Simulation summary

| formula | system | functional | remark | log10 of the equilibrium site occupancy (fraction of sites) by the intact molecule at 250 °C, neglecting reactions |
|---|---|---|---|---|
| amorphous SiO2 with 4.1 OH per nm² | RuO4 adsorbed on a full inhibitor layer of 1,2,4-triazole (bound by triazole + OH* → C2H2N3* + H2O; 3.4 per nm²), less one molecule per cell,, 1.45 nm² cell, gas at 10 Pa | transition-state theory on r²SCAN+rVV10 | not checked against measurements; one patch of a glass that a learned potential made; the slab has a lower form; with estimated vibrations | -7.0 |
| bare W(110) slab | bis(acetylacetonato)dicarbonylruthenium adsorbed, 1.48 nm² cell, gas at 10 Pa | transition-state theory on rev-vdW-DF2//r²SCAN+rVV10 | this method missed its lab check on desorption; crowded by its periodic images; the adsorbed molecule has a nearly broken bond | 0.0 |
| bare Ru(0001) | bis(cyclopentadienyl)ruthenium adsorbed on a full inhibitor layer of butanal (bound by butanal → C4H7O* + ½ H2; 3.8 per nm²), less one molecule per cell,, 1.57 nm² cell, gas at 10 Pa | transition-state theory on r²SCAN+rVV10 | not checked against measurements; with estimated vibrations | -4.6 |
| pristine TiN(100) | (2,4-dimethylpentadienyl)(ethylcyclopentadienyl)ruthenium adsorbed on a full inhibitor layer of butanethiol (bound by BuSH → C4H9S* + ½ H2; 5.6 per nm²), 1.78 nm² cell, gas at 10 Pa | transition-state theory on optB88-vdW//r²SCAN+rVV10 | not checked against measurements; the reference layer relaxed to a lower form; with estimated vibrations | -9.9 |